MS-B86bl predicts that W₃V (#71) (-2.4% biaxial strain in the (010) plane) has a theoretical band gap of 0.0 eV. mTASK predicts that Al₂Ga₄PSb₅ (#146) (-4.5% biaxial strain in the (10-10) plane, other dimensions held) has a theoretical band gap of 0.7 eV.